DFT results

Formula & Symmetry & Case & Functional & Result \\
\hline
Zr$_5$Ge$_3$N & P6$_3$/mcm & neutral $\mathrm{V_{N}}$, 36-atom cell & HSE & average DOS within approximately ±0.4 eV of the Fermi level 0.368 states/eV per atom \\
Cs$_2$RhF$_4$Cl$_2$(100) surface & I4/mmm & 3.5 Å film & r²SCAN & net spin moment 0.1 μ_B/atom \\
BiSb$_5$Te$_9$ & P3m1 & - & PBE0 & calculated widest DOS gap near the Fermi level E$_F$ 0.935 eV; calculated energy gap between occupied and unoccupied states 0.935 eV \\
Ag$_2$Zn$_5$Al & I4/mmm & neutral $\mathrm{Ag_{Al}}$, 32-atom cell, from the pure elements & GGA-PBEsol & defect formation energy -0.4 eV \\
Fe$_2$Al(001) surface & I4$_1$/amd & 22.3 Å film & r²SCAN & average DOS within approximately ±0.2 eV of the Fermi level 0.522 states/eV per atom; spin polarization near the Fermi level -28.41 %; highest spin moment of any atom 2.790 μB \\
Rh$_2$Pt & P-3m1 & - & HSE & average DOS within approximately ±0.4 eV of the Fermi level 1.047 states/eV per atom \\
Y$_3$Zn & Cmmm & - & GGA-PBEsol & average DOS within approximately ±0.4 eV of the Fermi level 1.236 states/eV per atom; Voigt–Reuss–Hill shear modulus 30.09 GPa; E$_{Hill}$ 74.90 GPa; isotropic Poisson ratio (VRH) 0.245; longitudinal wave velocity of the polycrystalline aggregate 4.135 km/s; v$_t$ (polycrystal) 2.404 km/s \\
A15 V3Ge & Pm-3n & Re substituting for V, 1 in 24 & GGA-PBEsol & average DOS within approximately ±0.4 eV of the Fermi level 1.180 states/eV per atom \\
HfZr$_2$Co$_3$(10-10) surface & P-3m1 & 3.8 Å film & GGA-PBEsol & mean nearest-neighbor separation 2.413 Å; film thickness (nucleus to nucleus) 2.704 Å; smallest interatomic separation 2.292 Å \\
Ti2NbPd & P4/mmm & neutral Nb vacancy, 32-atom cell & GGA-PBEsol & average DOS within approximately ±0.4 eV of the Fermi level 1.071 states/eV per atom \\
Mg$_4$SnSiO$_8$ & C2/m & neutral $\mathrm{Sn_{Mg}}$ (4-fold site), 28-atom cell, from the pure elements & MACE-MPA-0 (machine-learned potential) & defect formation energy 4.4 eV \\
Ca$_5$Cu$_2$Cd & Fmmm & $\mathrm{Na_{Ca}}$ (9-fold site), 1 in 20 & SevenNet-l3i5 (machine-learned potential) & substitutional energy 0.5 eV \\
Mg$_2$AuAg(110) surface & Fm-3m & 18.5 Å film & GGA-PBEsol & electron work function 4.1 eV \\
Sr$_2$IrAuC & P4/mmm & $\mathrm{Ca_{Sr}}$, 1 in 12 & HSE & substitutional energy -0.1 eV \\
ordered Sn$_{0.5}$Ge$_{0.5}$O$_2$(001) surface & C2/m & 22.3 Å film & r2SCAN+D3(BJ) & E$_{vac}$ − E$_{CBM}$ 5.6 eV \\
BaMoF$_6$ & R-3m & - & PBEsol+SOC & highest spin moment of any atom 1.660 μB; magnitude of the largest atomic orbital magnetic moment 0.681 μB \\
Cs$_2$PbSn$_2$Te$_4$ & C2/m & - & r²SCAN & conduction-band effective mass 0.34 m0 \\
Sc$_4$AgCu$_2$Ga & R-3m & - & r²SCAN & average DOS within approximately ±0.4 eV of the Fermi level 0.716 states/eV per atom \\
NbPd$_6$Au$_2$ & Immm & - & PET-OMAD-S (machine-learned potential) & Voigt–Reuss–Hill shear modulus 69.78 GPa; E$_{Hill}$ 186.4 GPa; highest Γ-point phonon frequency of the simulation cell 210.1 cm-1; E$_{mix}$ (ref. NbPd$_8$ and NbAu$_8$, both I4/mmm) -78.18 meV/atom; isotropic Poisson ratio (VRH) 0.336; longitudinal wave velocity of the polycrystalline aggregate 4.550 km/s \\
NaAgC2 & P4/mmm & (110) surface, 10.5 Å film & HSE & E$_{vac}$ − E$_{CBM}$ 3.3 eV \\
ordered GaP$_{0.5}$Sb$_{0.5}$ & P1 & neutral $\mathrm{V_{Sb}}$ (site 1 of 3), 24-atom cell, from the pure elements & GGA-PBEsol & defect formation energy 2.2 eV \\
Sc$_2$IrNi$_3$ & R-3m & neutral $\mathrm{V_{Ir}}$, 24-atom cell & LDA & average DOS within approximately ±0.4 eV of the Fermi level 0.899 states/eV per atom \\
CdZnSSe & P-4m2 & $\mathrm{Cu_{Zn}}$ (next to 4 S), 1 in 8 & HSE12s & calculated energy gap between occupied and unoccupied states 1.298 eV; total magnetic moment per cell 1 μB; highest spin moment of any atom 0.679 μB \\
Sr$_2$CaSnTe$_4$ & P2/m & - & vdW-DF2 & calculated widest DOS gap near the Fermi level E$_F$ 1.785 eV; calculated energy gap between occupied and unoccupied states 1.785 eV \\